Relaxed structures from a DFT study of interstitial O near the interface of amorphous Al2O3 on amorphous InGaZn4O7

They can include metastable forms and reference structures, such as a clean host or a free molecule. Learned potentials proposed many of the starting structures, and made any amorphous part.

A periodic cell (Al52Ga11In11O156Zn44, charge +1, net moment 1 μB), relaxed in r2SCAN:
274
Lattice="11 0 0 0 11 0 0 0 25.5228" pbc="T T T"
O 2.171 0.316 0.001
Al 3.613 1.348 0.044
Zn 3.56 4.387 0.041
Zn 0.546 1.329 0.169
O 5.507 3.884 0.161
O 8.555 7.752 0.17
Al 10.67 4.579 0.343
Zn 2.265 6.94 0.33
Zn 10.513 7.902 0.425
Zn 5.086 8.638 0.372
Ga 6.642 0.5 0.506
O 7.001 9.73 0.572
In 7.554 5.823 0.652
O 3.203 8.829 0.775
Zn 8.61 2.314 1.402
O 2.982 5.598 1.436
O 6.006 7.203 1.432
O 3.951 1.865 1.705
O 10.419 1.567 1.812
O 7.756 3.994 2.047
O 6.869 1.368 2.112
O 10.838 4.471 2.139
O 0.861 7.605 2.095
In 7.739 8.458 2.113
In 5.702 3.198 2.25
Zn 4.448 6.527 2.37
Zn 1.341 5.704 2.562
O 8.692 6.613 2.578
Zn 2.356 8.889 2.59
Zn 10.686 10.898 2.738
O 9.535 9.366 2.949
Ga 3.05 0.955 3.047
O 1.662 10.678 3.022
Zn 0.325 2.77 3.157
O 4.85 4.873 3.294
Zn 10.464 7.673 3.505
In 8.946 4.813 3.619
O 3.789 7.922 3.611
O 6.952 9.614 3.637
O 2.148 2.417 3.818
Zn 6.292 0.651 3.852
O 4.382 10.987 3.859
O 5.5 2.533 4.358
O 1.94 5.46 4.436
Zn 5.272 8.967 4.404
In 3.429 3.84 4.643
Ga 8.646 10.035 4.588
O 10.195 3.363 4.706
O 10.281 0.186 4.762
Zn 5.752 5.719 4.781
O 0.914 8.402 4.853
O 9.948 6.322 5.035
Zn 2.584 7.301 5.037
Zn 1.049 10.359 5.046
O 7.68 0.474 5.337
O 7.571 5.003 5.261
O 6.347 7.364 5.501
In 0.372 4.822 5.738
Zn 4.252 0.44 5.751
O 8.893 8.665 5.81
Zn 9.43 1.589 5.897
Ga 8.126 6.863 5.868
O 4.639 4.672 6.077
O 2.379 0.183 6.197
In 6.448 3.236 6.157
O 5.144 9.733 6.209
In 10.744 7.964 6.572
O 1.814 3.561 6.659
O 3.223 7.743 6.807
Zn 6.68 10.818 6.884
O 5.374 1.462 7.006
Zn 1.493 1.638 7.002
O 8.204 2.483 7.148
Zn 5.256 8.05 7.114
O 0.564 6.162 7.41
Zn 2.679 9.569 7.442
O 10.688 1.473 7.612
O 0.696 9.412 7.649
O 8.723 6.872 7.703
Zn 4.679 5.118 7.962
O 6.252 4.051 8.187
Zn 2.322 6.775 8.196
Zn 4.218 1.286 8.542
Zn 9.717 2.911 8.521
Ga 1.962 3.837 8.513
O 5.612 6.782 8.493
O 6.891 9.784 8.492
Zn 0.019 10.866 8.686
Zn 7.007 2.363 8.767
Zn 7.304 5.638 8.801
O 2.525 2.121 8.91
Zn 10.254 5.744 8.936
O 3.754 10.378 8.869
O 3.117 5.123 9.104
In 8.395 8.49 9.073
O 8.787 4.504 9.344
O 0.386 4.031 9.41
O 2.371 7.743 9.801
O 9.478 10.137 9.816
Zn 5.517 10.196 9.813
O 5.687 1.447 9.896
O 8.6 2.088 10.084
O 10.43 7.179 10.233
O 1.085 0.014 10.337
O 7.55 7.13 10.401
Zn 5.541 7.292 10.364
In 2.81 9.637 10.67
Ga 8.63 0.456 10.822
In 2.144 1.726 11.009
Ga 1.098 7.262 11.004
Ga 8.421 3.744 11.105
O 4.738 8.871 11.137
Zn 3.478 5.141 11.193
O 6.598 3.944 11.34
O 6.939 10.627 11.262
Ga 5.407 2.51 11.368
Zn 0.409 4.416 11.377
O 3.703 3.218 11.509
Zn 10.794 9.943 11.462
Zn 8.974 6.984 11.744
O 3.504 0.334 11.787
O 9.614 4.976 11.854
O 4.941 6.185 11.912
O 1.714 5.78 12.021
O 1.295 8.804 12.006
O 7.147 9.541 12.008
O 0.654 2.656 12.145
O 9.595 0.316 12.374
O 9.684 8.583 12.688
O 8.434 2.646 12.844
Zn 6.456 5.355 12.77
Zn 4.77 7.915 12.936
O 5.664 1.63 13.1
Ga 10.155 2.043 13.197
Al 4.145 0.54 13.393
Zn 8.553 9.851 13.474
O 8.005 6.283 13.586
Zn 0.306 8.491 13.711
Zn 9.674 5.318 13.812
O 3.022 7.552 13.873
Zn 4.324 3.274 14.047
Al 2.063 6.068 14.032
Ga 7.111 2.463 14.109
O 3.206 1.677 14.247
Zn 1.581 2.681 14.16
O 2.731 4.422 14.228
O 6.191 4.103 14.322
O 0.276 6.599 14.264
O 6.19 8.213 14.251
O 4.267 10.011 14.321
O 0.239 1.207 14.364
O 10.453 3.693 14.403
O 7.283 10.571 14.659
O 1.33 9.653 14.866
Al 7.532 7.31 14.986
Al 2.942 8.93 14.965
Al 5.819 9.705 15.26
Al 0.402 0.003 15.558
O 7.794 1.898 15.744
O 9.014 7.879 15.795
O 9.726 10.435 15.923
Al 8.133 0.21 16.037
O 4.383 5.685 16.014
O 1.894 6.018 16.024
O 4.595 3.228 16.132
Al 10.725 3.757 16.123
Al 5.914 4.763 16.069
Al 0.25 6.67 16.094
O 1.478 3.264 16.244
Al 2.992 4.421 16.156
O 6.914 6.329 16.295
O 5.361 0.156 16.545
O 10.092 5.42 16.572
O 3.234 8.419 16.61
O 6.416 8.909 16.748
Al 9.737 8.963 16.949
O 7.39 4.121 16.985
O 0.345 8.19 17.044
O 0.892 0.554 17.068
Al 4.841 1.772 17.1
O 9.842 2.822 17.248
Al 3.519 6.487 17.404
Al 1.612 2.012 17.536
Al 8.479 5.414 17.501
Al 7.954 2.523 17.561
O 7.748 0.061 17.759
Al 6.427 7.484 17.849
Al 1.942 8.656 17.832
O 3.282 1.535 17.924
O 3.094 4.706 17.938
Al 6.088 10.258 17.998
O 6.154 2.329 18.208
O 5.025 6.565 18.444
O 7.782 6.626 18.612
O 2.417 7.189 18.62
O 9.483 9.433 18.652
O 2.219 10.047 18.833
O 1.086 2.951 18.926
O 8.775 1.921 19.138
Al 10.187 3.089 19.109
O 9.159 4.586 19.053
O 5.977 8.837 19.108
O 5.085 0.148 19.326
Al 8.956 0.154 19.267
Al 3.326 0.357 19.253
Al 2.512 4.186 19.497
Al 5.733 3.091 19.724
O 3.932 3.089 20.112
O 6.45 4.684 20.051
O 1.129 5.299 20.062
Al 8.198 5.616 20.15
Al 5.19 5.925 20.086
O 0.728 8.416 20.131
Al 9.999 8.493 20.051
O 10.671 0.262 20.263
Al 2.012 6.963 20.331
Al 1.177 10.147 20.42
O 9.381 6.966 20.477
O 3.564 5.571 20.638
Al 5.025 8.641 20.586
O 7.75 10.8 20.559
O 2.44 0.427 20.792
Al 6.101 0.342 20.869
O 10.521 3.047 20.949
O 3.293 8.336 20.979
O 5.906 2.067 21.157
O 5.84 7.154 21.198
Al 0.558 4.382 21.425
O 9.512 9.181 21.633
Al 10.735 1.443 21.671
O 5.28 9.989 21.667
Al 4.26 2.624 21.853
O 2.168 3.771 22.05
O 8.353 5.548 22.024
O 1.818 6.638 22.141
Al 9.025 7.296 22.188
Al 8.4 10.479 22.227
O 0.947 10.063 22.359
O 9.226 1.128 22.52
Al 3.274 5.336 22.511
Al 2.343 0.318 22.584
O 3.953 1.147 22.783
O 4.702 4.082 22.817
Al 2.958 8.071 22.751
O 1.057 1.613 22.943
O 6.83 0.316 23
O 10.773 4.825 22.968
O 7.625 7.936 23.003
Al 5.964 7.218 23.084
O 4.196 6.831 23.168
Al 8.943 4.582 23.338
O 10.422 7.498 23.29
O 7.543 3.378 23.396
Al 10.612 9.312 23.376
Al 5.061 10.565 23.392
Al 7.891 1.659 23.545
O 3.247 9.846 23.495
Al 0.8 6.357 23.658
Al 1.636 3.265 23.773
O 8.962 9.946 23.893
Al 6.031 4.215 23.995
O 2.271 5.096 24.098
O 5.748 8.866 24.093
O 6.522 5.88 24.212
O 1.918 7.87 24.225
Al 7.696 8.888 24.549
O 3.008 2.735 24.764
Al 2.113 9.57 25.014
O 5.041 0.409 25.092
O 0.382 3.162 25.102
O 9.063 4.734 25.123
O 0.288 9.549 25.095
O 8.015 1.474 25.272
O 0.337 6.146 25.436

A periodic cell (Al52Ga11In11O156Zn44, charge +1, net moment 1 μB), relaxed in r2SCAN:
274
Lattice="11 0 0 0 11 0 0 0 25.5228" pbc="T T T"
O 2.176 0.321 0.005
Al 3.618 1.354 0.045
Zn 3.565 4.392 0.046
Zn 0.55 1.333 0.175
O 5.515 3.894 0.169
O 8.557 7.751 0.175
Zn 2.263 6.947 0.345
Al 10.678 4.583 0.353
Zn 10.515 7.906 0.437
Zn 5.088 8.64 0.38
Ga 6.647 0.504 0.508
O 7.004 9.734 0.579
In 7.556 5.821 0.659
O 3.205 8.834 0.783
Zn 8.613 2.323 1.406
O 2.986 5.599 1.442
O 6.007 7.202 1.436
O 3.951 1.881 1.704
O 10.422 1.575 1.815
O 6.869 1.377 2.112
O 7.759 3.998 2.062
O 10.843 4.477 2.148
O 0.863 7.607 2.101
In 7.742 8.456 2.116
In 5.702 3.204 2.26
Zn 4.453 6.525 2.377
Zn 1.347 5.708 2.576
O 8.697 6.616 2.587
Zn 2.358 8.891 2.601
Zn 10.694 10.903 2.736
O 9.54 9.371 2.938
Ga 3.048 0.964 3.04
O 1.664 10.682 3.023
Zn 0.329 2.776 3.163
O 4.862 4.879 3.312
Zn 10.469 7.681 3.52
In 8.951 4.82 3.634
O 3.786 7.916 3.616
O 6.949 9.607 3.638
Zn 6.292 0.641 3.837
O 2.152 2.423 3.821
O 4.383 10.992 3.838
O 5.483 2.525 4.374
O 1.95 5.463 4.446
Zn 5.262 8.969 4.401
Ga 8.655 10.038 4.575
O 10.202 3.367 4.716
In 3.435 3.843 4.654
O 10.289 0.187 4.759
Zn 5.754 5.738 4.803
O 0.924 8.403 4.86
O 9.96 6.317 5.046
Zn 2.594 7.303 5.059
Zn 1.057 10.36 5.055
O 7.683 0.476 5.315
O 7.574 5.014 5.277
O 6.356 7.38 5.523
Zn 4.263 0.485 5.724
In 0.383 4.829 5.751
O 8.914 8.665 5.783
Zn 9.44 1.597 5.882
Ga 8.135 6.877 5.883
O 4.654 4.667 6.089
O 2.396 0.2 6.19
In 6.451 3.242 6.161
O 5.089 9.745 6.188
In 10.748 7.967 6.588
O 1.832 3.57 6.663
O 3.247 7.728 6.826
Zn 6.668 10.801 6.834
O 5.393 1.455 7.031
Zn 1.507 1.647 7.003
O 8.203 2.475 7.13
Zn 5.299 8.087 7.146
O 0.584 6.17 7.426
Zn 2.732 9.575 7.407
O 10.698 1.483 7.597
O 0.744 9.406 7.635
O 8.746 6.907 7.713
Zn 4.682 5.101 7.974
O 6.245 4.011 8.218
Zn 2.341 6.791 8.227
O 6.825 9.681 8.38
Zn 9.712 2.92 8.492
Ga 1.982 3.835 8.521
O 5.608 6.762 8.497
Zn 4.234 1.237 8.561
Zn 0.029 10.857 8.647
Zn 6.985 2.296 8.745
Zn 7.31 5.615 8.789
O 2.557 2.115 8.898
Zn 10.268 5.756 8.935
O 3.792 10.332 8.883
O 3.127 5.123 9.128
In 8.349 8.501 9.124
O 8.813 4.511 9.319
O 0.405 4.019 9.416
Zn 5.566 10.142 9.799
O 9.47 10.165 9.757
O 5.732 1.3 9.941
O 2.407 7.719 9.863
O 8.579 2.108 10.034
O 10.449 7.165 10.264
O 1.14 10.991 10.272
O 7.546 7.031 10.378
Zn 5.533 7.218 10.373
In 2.803 9.632 10.674
Ga 8.741 0.514 10.827
In 2.147 1.712 10.995
Ga 1.108 7.25 11.046
Ga 8.424 3.734 11.077
Zn 3.487 5.097 11.222
O 4.747 8.833 11.162
O 7.028 9.499 11.208
O 6.601 3.903 11.333
Ga 5.436 2.444 11.369
Zn 0.419 4.414 11.369
Zn 10.806 9.957 11.431
O 3.739 3.173 11.474
Zn 8.974 6.954 11.719
O 3.486 0.306 11.814
O 9.614 4.952 11.844
O 7.309 10.718 11.792
O 4.95 6.161 11.946
O 1.728 5.768 12.046
O 1.234 8.8 12.037
O 9.883 0.463 12.224
O 0.755 2.701 12.19
O 9.49 8.659 12.635
O 8.448 2.608 12.84
Zn 6.47 5.299 12.771
Zn 4.782 7.882 12.973
O 5.65 1.629 13.123
Ga 10.206 2.065 13.188
Al 4.138 0.529 13.411
Zn 8.027 9.546 13.38
O 8.001 6.263 13.59
Zn 0.11 8.563 13.702
Zn 9.674 5.322 13.799
O 3.042 7.541 13.866
Al 2.046 6.07 14.019
Ga 7.134 2.434 14.114
Zn 4.342 3.254 14.073
O 6.361 8.344 14.133
Zn 1.617 2.683 14.161
O 2.754 4.423 14.22
O 0.246 6.66 14.229
O 3.224 1.655 14.3
O 6.209 4.082 14.336
O 4.258 9.982 14.325
O 0.227 1.278 14.448
O 10.468 3.731 14.397
O 7.227 10.658 14.683
O 1.277 9.647 14.832
Al 2.891 8.922 14.946
Al 7.553 7.292 14.991
Al 5.791 9.773 15.297
Al 0.393 0.009 15.566
O 7.817 1.918 15.771
O 9.026 7.863 15.807
Al 8.16 0.222 16.032
O 4.359 5.694 16.013
O 1.852 6.007 15.976
O 9.731 10.432 15.953
Al 10.749 3.767 16.114
Al 2.978 4.436 16.149
Al 5.904 4.772 16.073
Al 0.226 6.699 16.064
O 4.604 3.246 16.153
O 1.492 3.263 16.249
O 6.824 6.367 16.255
O 5.326 0.161 16.571
O 10.11 5.428 16.581
O 3.201 8.42 16.592
O 6.368 8.902 16.73
O 7.402 4.162 16.995
Al 9.735 8.965 16.965
O 0.917 0.534 17.078
Al 4.841 1.787 17.117
O 0.341 8.194 17.05
O 9.853 2.863 17.257
Al 3.524 6.49 17.418
Al 1.619 2.006 17.536
Al 8.551 5.38 17.55
Al 7.961 2.549 17.554
O 7.741 0.034 17.751
Al 6.424 7.468 17.826
Al 1.934 8.661 17.834
O 3.288 1.546 17.945
O 3.073 4.724 17.933
Al 6.083 10.253 18.006
O 6.167 2.342 18.212
O 5.029 6.555 18.449
O 7.795 6.615 18.58
O 2.42 7.196 18.623
O 9.483 9.432 18.665
O 2.23 10.04 18.847
O 1.094 2.946 18.929
O 8.785 1.913 19.118
Al 10.203 3.079 19.117
O 9.177 4.582 19.097
O 5.985 8.825 19.103
O 5.092 0.146 19.339
Al 8.95 0.149 19.263
Al 3.331 0.356 19.262
Al 2.51 4.188 19.494
Al 5.743 3.098 19.732
O 3.942 3.105 20.111
O 6.459 4.692 20.06
O 1.132 5.298 20.07
Al 5.191 5.927 20.095
O 0.73 8.415 20.141
Al 10.002 8.502 20.065
Al 8.189 5.624 20.164
O 10.674 0.259 20.267
Al 2.019 6.964 20.337
Al 1.183 10.147 20.427
O 9.353 6.986 20.479
O 3.565 5.579 20.642
Al 5.034 8.643 20.587
O 7.754 10.804 20.566
O 2.442 0.432 20.799
Al 6.106 0.347 20.882
O 10.532 3.037 20.954
O 3.302 8.338 20.984
O 5.909 2.073 21.162
O 5.849 7.156 21.202
Al 0.565 4.375 21.431
O 9.521 9.188 21.647
Al 10.742 1.435 21.679
O 5.289 9.987 21.673
Al 4.258 2.632 21.856
O 8.363 5.552 22.035
O 2.179 3.768 22.054
O 1.823 6.642 22.146
Al 9.026 7.301 22.199
Al 8.404 10.482 22.235
O 0.951 10.068 22.366
O 9.231 1.129 22.527
Al 3.279 5.34 22.517
Al 2.348 0.321 22.59
O 3.959 1.15 22.783
O 4.709 4.089 22.819
Al 2.964 8.075 22.756
O 6.833 0.323 23.002
O 1.062 1.615 22.953
O 10.781 4.821 22.974
O 7.627 7.945 23.009
Al 5.968 7.223 23.091
O 4.202 6.835 23.172
Al 8.951 4.583 23.348
O 10.427 7.498 23.294
O 7.548 3.382 23.401
Al 10.615 9.314 23.383
Al 5.065 10.566 23.398
O 3.252 9.85 23.5
Al 7.895 1.663 23.55
Al 0.808 6.36 23.665
Al 1.641 3.27 23.78
O 8.964 9.95 23.903
Al 6.037 4.221 24
O 2.276 5.099 24.101
O 5.75 8.869 24.101
O 6.53 5.885 24.216
O 1.925 7.873 24.232
Al 7.699 8.891 24.558
O 3.019 2.74 24.761
Al 2.117 9.573 25.02
O 5.045 0.414 25.095
O 0.392 3.168 25.112
O 9.069 4.733 25.134
O 0.293 9.551 25.102
O 8.02 1.478 25.276
O 0.34 6.15 25.44

A periodic cell (Al52Ga11In11O156Zn44, charge +2), relaxed in r2SCAN:
274
Lattice="11 0 0 0 11 0 0 0 25.5228" pbc="T T T"
O 2.186 0.304 0.042
Al 3.624 1.34 0.055
Zn 3.576 4.356 0.064
Zn 0.56 1.326 0.177
O 5.52 3.878 0.173
Zn 2.354 6.876 0.242
O 8.574 7.759 0.191
Al 10.687 4.585 0.352
Zn 10.545 7.904 0.447
Zn 5.099 8.646 0.38
Ga 6.658 0.506 0.5
O 7.009 9.733 0.587
In 7.569 5.836 0.658
O 3.21 8.798 0.776
Zn 8.625 2.329 1.397
O 3.001 5.593 1.452
O 6.019 7.213 1.455
O 3.959 1.879 1.714
O 10.431 1.575 1.825
O 6.887 1.373 2.111
O 7.766 4.006 2.061
O 0.831 7.626 2.129
In 7.751 8.473 2.127
O 10.846 4.488 2.152
In 5.718 3.202 2.257
Zn 4.463 6.526 2.382
Zn 1.342 5.745 2.551
O 8.694 6.635 2.614
Zn 2.352 8.873 2.578
Zn 10.7 10.908 2.749
Ga 3.047 0.96 3.041
O 9.537 9.386 2.981
O 1.671 10.671 3.042
Zn 0.324 2.792 3.165
O 4.873 4.878 3.329
Zn 10.46 7.682 3.546
In 8.943 4.832 3.638
O 3.793 7.919 3.63
O 6.956 9.628 3.672
Zn 6.319 0.633 3.832
O 2.152 2.423 3.827
O 4.395 10.992 3.842
O 5.53 2.499 4.363
O 1.943 5.497 4.444
Zn 5.26 8.973 4.412
In 3.404 3.877 4.632
Ga 8.668 10.04 4.612
O 10.193 3.38 4.726
O 10.296 0.199 4.787
Zn 5.744 5.766 4.823
O 0.932 8.404 4.898
O 9.937 6.338 5.075
Zn 2.607 7.329 5.082
Zn 1.076 10.363 5.063
O 7.559 5.028 5.281
O 7.696 0.472 5.383
O 6.345 7.392 5.591
Zn 4.288 0.53 5.705
In 0.371 4.861 5.744
O 8.9 8.68 5.835
Zn 9.438 1.593 5.912
Ga 8.132 6.881 5.929
In 6.461 3.251 6.131
O 4.649 4.643 6.08
O 2.423 0.233 6.178
O 5.094 9.77 6.197
In 10.739 8.005 6.622
O 1.815 3.597 6.654
O 3.314 7.755 6.857
Zn 6.663 10.797 6.9
O 5.402 1.47 7.028
Zn 1.496 1.673 6.957
O 8.204 2.501 7.15
Zn 5.354 8.162 7.231
O 0.584 6.203 7.427
Zn 2.756 9.611 7.403
O 10.695 1.5 7.584
O 0.785 9.447 7.62
O 8.724 6.911 7.761
Zn 4.657 5.115 7.946
O 6.266 4.072 8.184
Zn 2.329 6.815 8.22
O 6.703 9.559 8.419
Zn 4.195 1.294 8.532
Zn 9.744 2.927 8.53
Ga 1.952 3.852 8.511
O 5.622 6.746 8.517
Zn 0.057 10.878 8.653
Zn 7.006 2.376 8.76
O 2.505 2.127 8.893
Zn 7.277 5.616 8.862
Zn 10.23 5.784 8.917
O 3.774 10.376 8.897
O 3.115 5.13 9.106
In 8.334 8.489 9.239
O 8.779 4.511 9.33
O 0.363 4.051 9.39
O 9.476 10.19 9.665
O 5.67 1.475 9.877
O 2.37 7.72 9.861
Zn 5.506 10.26 9.878
O 8.594 2.11 10.049
O 10.397 7.197 10.246
O 1.095 10.994 10.325
O 7.524 6.929 10.4
Zn 5.516 7.288 10.391
Ga 8.614 0.448 10.742
In 2.789 9.619 10.689
In 2.145 1.71 10.999
Ga 1.058 7.26 11.037
Ga 8.411 3.721 11.118
Zn 3.458 5.141 11.208
O 4.75 8.875 11.167
O 6.961 10.65 11.159
O 6.586 3.94 11.324
Ga 5.392 2.51 11.375
Zn 0.41 4.391 11.373
O 7.475 9.332 11.422
O 3.686 3.214 11.482
Zn 10.753 9.97 11.462
O 3.513 0.316 11.772
O 9.616 4.947 11.843
Zn 8.972 6.912 11.761
O 4.931 6.183 11.932
O 1.69 5.77 12.023
O 1.219 8.811 12.029
O 0.643 2.628 12.117
O 9.581 0.316 12.281
O 9.584 8.55 12.701
O 8.433 2.649 12.844
Zn 6.446 5.324 12.777
Zn 4.78 7.909 12.966
O 5.641 1.632 13.096
Ga 10.14 1.963 13.142
Zn 8.11 9.581 13.279
Al 4.137 0.522 13.387
O 8.008 6.225 13.603
Zn 0.193 8.52 13.73
Zn 9.674 5.258 13.816
O 3.031 7.531 13.865
Al 2.039 6.059 14.031
Ga 7.106 2.437 14.103
Zn 1.548 2.668 14.147
Zn 4.305 3.247 14.068
O 6.338 8.295 14.15
O 3.177 1.652 14.228
O 2.716 4.408 14.213
O 0.248 6.614 14.242
O 0.22 1.169 14.339
O 6.176 4.078 14.322
O 4.267 9.976 14.31
O 10.493 3.663 14.394
O 7.257 10.626 14.598
O 1.31 9.622 14.86
Al 7.558 7.276 14.992
Al 2.922 8.904 14.96
Al 5.824 9.739 15.256
Al 0.383 10.977 15.546
O 7.807 1.893 15.735
O 9.043 7.804 15.827
O 9.725 10.393 15.928
Al 8.155 0.196 15.988
O 4.348 5.665 16.009
O 1.849 5.995 15.995
O 4.58 3.217 16.137
Al 10.738 3.733 16.119
Al 2.959 4.415 16.143
Al 5.899 4.753 16.067
Al 0.206 6.675 16.076
O 1.483 3.237 16.244
O 6.809 6.349 16.25
O 5.352 0.147 16.535
O 10.103 5.386 16.576
O 3.223 8.391 16.604
O 6.431 8.906 16.713
O 7.403 4.131 16.978
Al 9.73 8.941 16.965
O 0.883 0.546 17.052
Al 4.838 1.762 17.102
O 0.341 8.176 17.054
O 9.843 2.819 17.255
Al 3.521 6.483 17.408
Al 1.616 1.995 17.541
Al 7.952 2.503 17.544
Al 8.544 5.353 17.547
O 7.754 0.062 17.724
Al 6.428 7.457 17.813
Al 1.932 8.637 17.835
O 3.283 1.517 17.927
O 3.066 4.706 17.93
Al 6.103 10.248 17.984
O 6.155 2.33 18.197
O 5.029 6.54 18.437
O 7.793 6.598 18.57
O 2.42 7.177 18.624
O 9.473 9.428 18.658
O 2.212 10.04 18.82
O 1.092 2.936 18.928
O 8.77 1.913 19.135
Al 10.194 3.066 19.123
O 9.18 4.573 19.092
O 5.975 8.816 19.077
O 5.098 0.135 19.318
Al 8.954 0.148 19.259
Al 3.335 0.335 19.252
Al 2.513 4.177 19.504
Al 5.746 3.089 19.721
O 3.943 3.093 20.108
O 6.46 4.684 20.053
O 1.133 5.288 20.07
Al 5.195 5.921 20.089
O 0.727 8.407 20.13
Al 9.997 8.497 20.058
Al 8.19 5.614 20.16
O 10.676 0.256 20.259
Al 2.016 6.953 20.335
Al 1.179 10.139 20.419
O 9.347 6.981 20.472
O 3.569 5.568 20.64
Al 5.037 8.637 20.574
O 7.754 10.79 20.555
O 2.45 0.412 20.788
Al 6.108 0.338 20.867
O 10.536 3.031 20.958
O 3.302 8.335 20.971
O 5.916 2.064 21.15
O 5.851 7.153 21.196
Al 0.565 4.371 21.435
O 9.52 9.181 21.642
Al 10.746 1.427 21.678
O 5.291 9.982 21.663
Al 4.274 2.624 21.853
O 8.366 5.545 22.033
O 2.178 3.771 22.064
O 1.825 6.633 22.144
Al 9.024 7.297 22.193
Al 8.404 10.477 22.229
O 0.952 10.06 22.356
O 9.233 1.122 22.52
Al 3.285 5.336 22.517
Al 2.355 0.312 22.58
Al 2.963 8.078 22.743
O 3.965 1.144 22.776
O 4.715 4.082 22.821
O 6.836 0.319 22.999
O 1.07 1.605 22.952
O 10.785 4.821 22.979
O 7.631 7.933 23.016
Al 5.969 7.222 23.091
O 4.202 6.839 23.17
Al 8.954 4.581 23.349
O 10.424 7.495 23.291
O 7.553 3.381 23.406
Al 10.617 9.311 23.38
Al 5.071 10.566 23.391
Al 7.9 1.66 23.544
O 3.254 9.85 23.5
Al 0.797 6.359 23.655
Al 1.646 3.258 23.781
O 8.966 9.947 23.899
Al 6.042 4.217 24.004
O 2.296 5.102 24.116
O 5.758 8.871 24.102
O 6.523 5.884 24.228
O 1.92 7.877 24.214
Al 7.709 8.887 24.56
O 3.018 2.721 24.767
Al 2.12 9.564 25.023
O 5.053 0.409 25.097
O 0.398 3.163 25.116
O 9.077 4.741 25.136
O 0.297 9.552 25.098
O 8.032 1.477 25.273
O 0.363 6.149 25.445
